Calculated properties

a single quintuple layer of Ga2SeTe2 in the α-In2Se3 type with Se-Ga-Te-Ga-Te atomic sheets from the bottom (the polar form is the one with its fourfold metal below, in a form that is polar, but stacked as AbBaC, on its own relaxed lattice) was studied in GGA-PBEsol (remark: not checked against measurements; rough, as the gap is nearly or fully closed; the gap closes away from the polar form, so it's sensitive to the k-mesh), where its relative energy (polar phase set to zero) equals 3.91 meV per 5-atom cell. Within DFT-LDA, α-In2Se3-type AlGaSSe2 monolayer, atomic planes Se/Al/S/Ga/Se from bottom to top (the polar form is the one with its fourfold metal below, in a form with sixfold metals and the middle anion off-centre, on the polar form's lattice) (remark: not checked against measurements) is found to have a relative energy (polar phase set to zero) of -3.16 meV per 5-atom cell. Within DFT-LDA, an α-In2Se3-type monolayer of Al2SeTe2 (Se-Al-Te-Al-Te from the bottom) (the polar form is the one with its fourfold metal below, in a form that is polar, but stacked as AbBaC, on its own relaxed lattice) (remark: not checked against measurements; rough, as the gap is nearly or fully closed; the gap closes away from the polar form, so it's sensitive to the k-mesh) is found to have a relative energy (polar phase set to zero) of -6.24 meV per 5-atom cell. Within GGA-PBEsol, an α-In2Se3-type monolayer of In2SeTe2 (Te-In-Se-In-Te from the bottom) (in a form with sixfold metals and the middle anion centred (AbCaB), on its own relaxed lattice) (remark: not checked against measurements; the gap closes away from the polar form, so it's sensitive to the k-mesh) is found to have a relative energy (polar phase set to zero) of 198.80 meV per 5-atom cell. Within DFT-LDA, an α-In2Se3-type monolayer of In2S3 (at -1% biaxial strain, in a form with sixfold metals and the middle anion off-centre, on the polar form's lattice) (remark: not checked against measurements) is found to have a relative energy (polar phase set to zero) of -77.55 meV per 5-atom cell. an α-In2Se3-type Ga2Se2Te monolayer ordered Se-Ga-Te-Ga-Se upward (lowest form kept from a search in a 2×2 cell, on the polar form's lattice, space group P1) was studied in r²SCAN+rVV10 (remark: not checked against measurements; rough, as the gap is nearly or fully closed; the gap closes away from the polar form, so it's sensitive to the k-mesh; the polar form is unstable; only roughly relaxed, and may have returned to the polar or another known form), where its relative energy (polar phase set to zero) equals -152.00 meV per 5-atom cell. Within r²SCAN, α-In2Se3-type monolayer GaInTe3 (Te-Ga-Te-In-Te, bottom to top) (the polar form is the one with its fourfold metal below, in the reversed form with its fourfold metal above, on the polar form's lattice) (remark: not checked against measurements; the gap closes away from the polar form, so it's sensitive to the k-mesh; the reversed form is unstable) is found to have a relative energy (polar phase set to zero) of 386.30 meV per 5-atom cell. Within GGA-PBEsol, α-In2Se3-type monolayer AlGaTe3 (Te-Al-Te-Ga-Te, bottom to top) (the polar form is the one with its fourfold metal below, in a form with the polarity reversed, on its own relaxed lattice) (remark: not checked against measurements; rough, as the gap is nearly or fully closed; the gap closes away from the polar form, so it's sensitive to the k-mesh; the polar form is unstable) is found to have a relative energy (polar phase set to zero) of -403.36 meV per 5-atom cell. Within r²SCAN+rVV10, an α-In2Se3-type Al2Te3 monolayer (in a form with sixfold metals and the middle anion centred (AbCaB), on the polar form's lattice) (remark: not checked against measurements) is found to have a relative energy (polar phase set to zero) of 333.76 meV per 5-atom cell. Within GGA-PBEsol, an α-In2Se3-type Ga2Te3 monolayer (in a form with sixfold metals and the middle anion centred (AbCaB), on its own relaxed lattice) (remark: not checked against measurements; the gap closes away from the polar form, so it's sensitive to the k-mesh; the polar form is unstable) is found to have a relative energy (polar phase set to zero) of 152.26 meV per 5-atom cell. Within GGA-PBEsol, an α-In2Se3-type monolayer of In2Se2Te (Se-In-Se-In-Te from the bottom) (the polar form is the one with its fourfold metal below, in a form that is polar, but stacked as AbBaC, on its own relaxed lattice) (remark: not checked against measurements; rough, as the gap is nearly or fully closed; the gap closes away from the polar form, so it's sensitive to the k-mesh) is found to have a relative energy (polar phase set to zero) of 11.10 meV per 5-atom cell. Within r²SCAN+rVV10, an α-In2Se3-type In2Te3 monolayer (lowest form kept from a search in a 2×1 cell, on the polar form's lattice, space group P21) (remark: not checked against measurements; only roughly relaxed, and may have returned to the polar or another known form) is found to have a relative energy (polar phase set to zero) of 28.00 meV per 5-atom cell, a magnitude of the dipole potential step across it of 0.00 V and a thickness d (outermost atomic plane to outermost atomic plane) of 7.25 Å. Within r²SCAN, an α-In2Se3-type monolayer of Ga2O3 (in a form with sixfold metals and the middle anion centred (AbCaB), on its own relaxed lattice) (remark: not checked against measurements) is found to have a relative energy (polar phase set to zero) of 81.55 meV per 5-atom cell. Within GGA-PBEsol, an α-In2Se3-type Ga2Se3 monolayer (at -4% biaxial strain, in a form with sixfold metals and the middle anion off-centre, on the polar form's lattice) (remark: not checked against measurements; the gap closes away from the polar form, so it's sensitive to the k-mesh) is found to have a relative energy (polar phase set to zero) of 40.11 meV per 5-atom cell.